First-principles data

With DFT (r2SCAN), we obtain for Ni<sub>3</sub>Sn<sub>4</sub> in C2/m, no. 12 (Ni3Sn4-type structure, axes b < c < a, β = 105°, in shear on (100) along [010], other stresses relaxed) a volume change (at 21% shear strain) of 2.6 %, a volume change (at 24.5% shear strain) of 3.6 %, a volume change (at 26.2% shear strain) of 4.2 % and a volume change (at 28% shear strain) of 5.0 %. With DFT-PBEsol, we obtain for the ZrN(100)-supported Bi_4 cluster (bare support) (minimum-energy configuration found, non-reacted with the surface) (remark: the same calculation in r2SCAN+rVV10 missed its lab check) a binding energy per atom against isolated adatoms (positive if bound) of 0.00 eV, a binding energy per atom against free atoms (positive if bound) of 3.08 eV and an energy to split into adsorbed clusters of 2 and 2 atoms of 0.93 eV. With ωB97M-V/C-PCM//B3LYP-D4, we obtain for water attack facilitated by H<sub>2</sub>SO<sub>4</sub>(aq) on the SiN_x model cluster Si(NH<sub>2</sub>)<sub>3</sub>-N(SiH<sub>3</sub>)<sub>2</sub> with rupture of the Si–N bond (3 additional explicit water molecules, 1 M preassociated etchant, associative pathway) (remark: this method missed its lab check; in ωB97M-V/SMD it lies below a neighboring minimum, so is no barrier from that side) a Gibbs energy of the second transition state relative to the separated reactants (H transfer, 25 °C) of -50.2 kJ/mol. With PBEsol on r²SCAN geometries, we obtain for an extra Mo atom in amorphous SiOₓ with x = 1.75 (charge +2, Fermi level at mid-gap, mean over cells' lowest sites) (remark: not checked against measurements; the glass is a bond-switching model) a solution energy (against bulk Mo) of 7.31 eV and a solution energy (against a free Mo atom) of 0.19 eV. With binary-encounter-Bethe (BEB) theory on Hartree-Fock orbitals with an ωB97M-V threshold, we obtain for gaseous TiCp2 (name: bis(cyclopentadienyl)titanium) (remark: not checked against measurements) a total electron-impact ionization cross section at 8 eV of 0.213 Å², a total electron-impact ionization cross section at 10 eV of 1.29 Å², a total electron-impact ionization cross section at 12 eV of 3.01 Å², a total electron-impact ionization cross section at 15 eV of 5.46 Å², a total electron-impact ionization cross section at 20 eV of 10.6 Å² and a total electron-impact ionization cross section at 30 eV of 18.2 Å². Calculations on an unsupported 0.71-nm-thick nanosheet with (111) faces, made of Au in Fm-3m, no. 225 (slab of 3 atomic layers, ordered Cl adlayer (6.8 atoms/nm²) on the top surface) with RPBE on rescaled r²SCAN geometries (remark: this method missed its lab check on elements' work functions) yield a work function (mean of the top and bottom faces) of 5.59 eV. With LAK on r²SCAN geometries, we obtain for 3C-SiC (F-43m) with Mn on 3.12% of the Si sites (1.5×10²¹ cm⁻³) (periodic array of neutral dopants, at the undoped r2SCAN lattice, no spin-orbit coupling) (remark: not checked against measurements) a mean energy of the minority-spin Mn d level in the conduction band (above the valence band edge) of 3.30 eV, a bottom of the minority-spin Mn d level in the conduction band (above the valence band edge) of 2.67 eV, a top of the minority-spin Mn d level in the conduction band (above the valence band edge) of 4.35 eV, a filling of the minority-spin Mn d level in the conduction band of 0.0 % and a share on Mn of the minority-spin Mn d level in the conduction band of 68 %. Calculations on Rh–CH<sub>3</sub>C(O)CHC(CH<sub>2</sub>)O bond cleavage in adsorbed Rh(CH<sub>3</sub>C(O)CHC(CH<sub>2</sub>)O) on Rh(100), with both fragments staying adsorbed with harmonic transition-state theory on r²SCAN+rVV10//rev-vdW-DF2 (remark: the same calculation in rev-vdW-DF2 missed its lab check on barriers; the barrier may be too low, as DFT didn't follow the whole path; an earlier saddle may be higher) yield a log10 of the forward rate constant in s⁻¹ (200 °C) of 3.0, a log10 of the forward rate constant in s⁻¹ (300 °C) of 4.7, a log10 of the forward rate constant in s⁻¹ (400 °C) of 5.8 and a log10 of the backward rate constant in s⁻¹ (300 °C, per site at unit coverages) of 5.4. Calculations on the reaction WOF4(g) + 2 HCHO(g) → W(s) + CO2(g) + CO(g) + 4 HF(g) with rev-vdW-DF2 (remark: this method missed its lab check, putting depositions too far uphill) yield an electronic reaction energy of 2.14 eV, a reaction free energy with each gas at 1 bar (200 °C) of 0.27 eV, a reaction free energy with each gas at 1 bar (300 °C) of -0.12 eV and a reaction free energy with each gas at 1 bar (400 °C) of -0.50 eV. With HSE06 on r²SCAN+rVV10 geometries, we obtain for a vacancy on the O sublattice at the 180° ferroelectric domain wall on (010) in polar orthorhombic (Pca2₁) ZrO<sub>2</sub> (tetragonal motif maintained across the boundary, polar layers not offset, defect with charge 0 at (0.25, 0.25, 0.25) in the paraelectric parent cell, O site in 4-fold coordination, 54 Å² of boundary per defect, boundary motion via O ions shifting inside their own cation tetrahedra) (remark: not checked against measurements) a barrier for the wall to step through the defect (easier direction) of 0.147 eV, a barrier for the wall to step through the defect (harder direction) of 0.147 eV, a highest overall climb for the wall to pass the defect (easier direction) of 0.179 eV, a highest overall climb for the wall to pass the defect (harder direction) of 0.182 eV and a barrier for the same area of wall without the defect of 0.041 eV. With rev-vdW-DF2, we obtain for the reaction Hf(CH3O)(MeCp)2(CH3)* → Hf(MeCp)2(CH3)* + CH3O* on Si-terminated HfSi(210) (axes b < c < a) (remark: this method puts whole depositions too far uphill) a reaction energy (each species adsorbed separately) of -0.10 eV. With DFT-PBEsol, we obtain for diffusion of the pair of substitutional S and a vacancy on Ni sites along the coincidence interface of NiAl(110) with Ru(0001) (8:15 surface unit cells, twist angle 30°, in-plane strain in Ru of -0.2% and -2.2%) (remark: the same calculation in r2SCAN missed its lab check; an idealized interface; a path might leave an antisite behind; a lower path may exist) a migration barrier (along [001]) of 3.35 eV. Calculations on the band of the antisymmetric C-H stretch of CH3 bonded to O (6 modes per cell) at the reacting site after the step O-H* + Si(nPr)(OMe)3 → O-Si(OMe)3* + C3H8 on α-cristobalite SiO<sub>2</sub>(101) surface with 4.9 single silanol groups per nm² (computational cell 1.6 nm² in area) with rev-vdW-DF2 (remark: not checked against measurements; the product may have lower forms) yield an infrared intensity (per cell, field normal to the surface) of 27 km/mol. Calculations on a substitutional Os impurity at the Al site in 2H-AlN (charge -2, spin 3/2, about C3v symmetry, nucleus: Os with 4 N at 2.10 to 2.21 Å, part of the defect and with the most spin) with DD-PBE0 on HSE06 geometries (remark: transition-metal guests' couplings missed their lab check; much of the isotropic part may be the PAW potential's error; the PAW potential made test molecules' isotropic parts too large; the orbital term is left out, and may be large; the isotropic part lacks core polarization) yield an isotropic ¹⁸⁹Os hyperfine coupling a of -40.3 MHz. Calculations on C<sub>2</sub>H<sub>5</sub> on the (110) surface of molybdenum precovered with 5.3 bromine atoms per nm² (slab area 1.12 × 10⁻¹⁴ cm² per cell) with rev-vdW-DF2 (remark: the layer rearranges into a higher form than its reference, and a lower one may exist) yield a shortest bond from adsorbate C to surface Mo of 2.33 Å, a shortest bond from adsorbate H to surface Mo of 2.02 Å, a longest C-H bond length within the adsorbate of 1.16 Å and a C-C bond length within the adsorbate of 1.53 Å. With PBEsol on r²SCAN geometries, we obtain for vacancy-mediated migration of Al in RuSi in Pm-3m, no. 221 (replacing ruthenium, with a ruthenium-site vacancy as its partner) (remark: not checked against measurements; may not be converged with the cell's size) a solute-vacancy binding energy (positive if they attract) of 0.23 eV. Calculations on a (100) slab of Pb in Fm-3m, no. 225 (17.5 Å slab model cut between planes separated by 2.50 Å, positions optimized in a (1×1) cell, lead site 2.30 Å deeper than the outermost atom) with DFT (r2SCAN) yield an outward displacement from the bulk site of 0.10 Å, a lateral displacement from the bulk site of 0.00 Å, a Bader charge of -0.03 e and a shortest Pb-Pb distance of 3.398 Å. Calculations on the band of the antisymmetric N-C stretch of CH3 bonded to N (mixed with the rock of CH3 bonded to N; the lower in wavenumber of 2 such; 2 modes per cell) at the reacting site after the step Ta(NMe2)5 → Ta(NMe2)4* + NMe2* on Ru(0001) with no preadsorbed species (computational cell 1.0 nm² in area) with rev-vdW-DF2 (remark: not checked against measurements; the product may have lower forms) yield an infrared intensity (per cell, field normal to the surface) of 0.1 km/mol. Calculations on one extra Be atom in B<sub>2</sub>Zr in P6/mmm, no. 191 (having replaced one B by kick-out, that B pushed off its site) with DFT (r2SCAN) yield a magnetic moment of Be of 0 μB, a relaxation volume of 16.3 Å³ and a shortest Be-B distance of 1.95 Å. With rev-vdW-DF2, we obtain for the reaction SiH4* → SiH3* + H* on Ni/Si-terminated NiSi(111) precovered with 6.9 Cl per nm² (1.16 nm² cell) a Si-H distance in the transition state (breaking bond) of 2.22 Å, a magnitude of the transition state's imaginary frequency (rigid slab) of 447 cm-1, a net Bader charge on the adsorbate in the transition state of 0.03 e and a zero-point correction to the forward barrier of -0.07 eV. Calculations on a C atom (bonded to H and 2 C, and to Si of the surface; one of 2 alike) of intact adsorbed aniline on clean Si(111) 2×2, adatom/rest-atom reconstructed (coverage 0.65 × 10¹⁴ cm⁻²) with r²SCAN on r²SCAN+rVV10 geometries (remark: the real surface's full reconstruction is left out) yield a Bader charge of C (ground state) of -0.53 e, a Bader charge of C (with the core hole, counting its charge) of -1.35 e, an adsorbate's gain of Bader electrons with the core hole (which overstates the charge transfer) of 0.45 and a range of the initial-state C 1s shifts over the like atoms (highest less lowest) of 0.08 eV. With DFT-PBEsol, we obtain for a single Nb adatom at a B step (with a triangular microfacet) of Ti(0001) (remark: the adatom is metastable, as it's lower once it enters or rearranges the surface; the program warned about an electronic state) a distance to the nearest Ti atom (at the step's foot) of 2.43 Å and a magnitude of its Hirshfeld spin moment (at the step's foot) of 0.00 μB. With RPBE//r²SCAN+rVV10, we obtain for the reaction O-H* + TiF4 → O-TiF3* + HF (first ligand exchange) on hydroxylated anatase TiO2(001), with 4.7 terminal OH per nm² (1.28 nm² cell) (remark: not checked against measurements) an adsorption energy before reaction (negative if bound) of 0.13 eV, a reaction energy (from the separated reactants to the separated products) of 0.38 eV, a reaction energy (from the separated reactants to the separated products, at the best site found) of 0.35 eV, a reaction energy (from the separated reactants to the adsorbed products, before desorption) of 0.15 eV and a desorption energy of the gaseous product of 0.23 eV. With rev-vdW-DF2, we obtain for HCOOH adsorbed on Ir(111) precovered with 2.9 PF3 per nm² (1.03 nm² cell) a net Bader charge on the adsorbate of 0.03 e, a work function change on adsorption of -0.51 eV and a highest harmonic wavenumber of the adsorbate of 3017 cm-1.